Computed values

OH-terminated α-Al2O3(0001) with 15.3 bridging OH nm⁻², band of the C-C stretch of CH2 bonded to C and Si (mixed with the rock of CH3 bonded to C; the higher in wavenumber of 2 such; one mode per cell) at the reacting site after the step O-H* + Si(nPr)Cl3 → O-Si(nPr)Cl2* + HCl, 1.4 nm² cell
functional: rev-vdW-DF2
remark: such values missed their lab check in r2SCAN+rVV10; the product may have lower forms
harm. freq.: 1063 cm-1

hydroxylated (101) face of α-cristobalite SiO2 with 4.9 OH nm⁻² present as single silanols, band of the C-C stretch of CH bonded to two C and Hf (mixed with the bend of CH bonded to two C and Hf; the higher in wavenumber of 2 such; 4 modes per cell) at the reacting site after the step O-Hf(C5H5)2Cl* + H2O → O-Hf(C5H5)2(OH)* + HCl (earlier: HfCp2Cl2 binds at O-H and loses Cl as HCl), 1.6 nm² cell
functional: rev-vdW-DF2
remark: such values missed their lab check in r2SCAN+rVV10; the product may have lower forms
harmonic freq. (intensity-weighted avg.): 1364 cm-1

clean Ru(0001), band of the rock of CH3 bonded to three Ru (the lower in wavenumber of 2 such; one mode per cell) at the reacting site after the step InMe3 → InMe2* + Me*, 1.0 nm² cell
functional: PBEsol
remark: such values missed their lab check in r2SCAN+rVV10; the product may have lower forms
harm. freq.: 393 cm-1

cubic yttrium oxide (Ia-3), oxygen–silicon defect pair (O_i–Si_Y), charge +1, C1 symmetry, local vibrational mode: the highest of 5, mainly a stretch of O-O
functional: RPBE at r²SCAN's lattice
remark: its lab check passed, but had no case like this
harm. freq.: 900 cm-1

amorphous InGaZnO4 with 6.9 OH per nm², band of the Hf-O stretch of OH bonded to Hf and In (one mode per cell) at the reacting site before the step O-HfCl3* + H2O → O-HfCl2(OH)* + HCl (earlier: HfCl4 binds at O-H and loses Cl as HCl), 1.2 nm² cell
functional: r²SCAN+rVV10
remark: such values missed their lab check in r2SCAN+rVV10; one small patch, and a learned potential made the glass; other bonds also changed, which the equation doesn't show
harm. freq.: 600 cm-1
ν̃_harm with H replaced by ²H: 586 cm-1

h-BN (P63/mmc), C on B's site next to Mg on B's site, at the measured lattice, charge +1, C1 symmetry, local vibrational mode: the only one, mainly a stretch of N-C
functional: RPBE
remark: may lie within the host's longitudinal optical band
harm. freq.: 1569 cm-1

otherwise adsorbate-free Si(001)(2×1), band of the bend of SiH bonded to two Ge and Si (the higher in wavenumber of 2 such; one mode per cell) at the reacting site after the step SiH2* → SiH* + H* (bridging neighbouring atoms of two dimers in one row (Ge and Ge)), 2.4 nm² cell
functional: r²SCAN+rVV10
remark: the product may have lower forms
harm. freq.: 619 cm-1
ν̃_harm with H replaced by ²H: 460 cm-1

bare Mo(110), band of the S-C stretch of CH2 bonded to C and S (one mode per cell) at the reacting site after the step EtSH → SEt* + H* (EtSH dissociates at a bond to H), 1.1 nm² cell
functional: rev-vdW-DF2
remark: such values missed their lab check in r2SCAN+rVV10; the product may have lower forms
harm. freq.: 580 cm-1